Calculated properties

| Compound | Space group | Method | Result |
|---|---|---|---|
| TiCoPd2 | P4/mmm | DFT-r2SCAN | permittivity at 633 nm (ε1) 8.1; permittivity at 633 nm (ε2) 48 |
| LaNiRhIn | Pmma | DFT-r2SCAN | resistivity times mean free path along worst axis 14.1 ×10⁻¹⁶ Ω m² |
| C23H15NO | P-1 | r2SCAN+rVV10 | quadrupole coupling size (N) 5.15 MHz; highest NQR line (N) 4.44 MHz |
| Mg4NiPt5 | P4/mmm | DFT-r2SCAN | resistivity times mean free path along worst axis 17.3 ×10⁻¹⁶ Ω m²; spin polarisation of current 45 % |